DFT results

formula & space group & theory & G-modulus [GPa] & Young's modulus (Y) [GPa] \\
\hline
PtTe2 & P-3m1 & r2SCAN+rVV10 & 35 & 88 \\
pyrochlore Bi2Ir2O7 & - & r²SCAN & 90 & 235 \\
MgZr4N5 & I4/m & LDA & 176 & 430 \\
Sr9Ni7O21 & R-3c & r2SCAN+U & 61 & 157 \\
BiMn2O6 & P-31m & r²SCAN & 90 & 231 \\
La18Ni12O41 & Cm, #8 & r2SCAN+U & 67 & 173 \\
Rb2MgCl4 & I4/mmm, #139 & r2SCAN+rVV10 & 12 & 30 \\
Mg3HgTe4 & I-42m, #121 & r2SCAN+rVV10 & 13 & 35 \\
Fe3CoAl4 & P4/mmm & PBEsol & 114 & 286 \\
cinnabar (HgS) & P3221 & r2SCAN+D4 & 13 & 33 \\
Sr2Ga & C2/m, #12 & r2SCAN+rVV10 & 13 & 31 \\
Fe5AlSi4 & P2_12_12_1, #19 & r²SCAN & 113 & 285 \\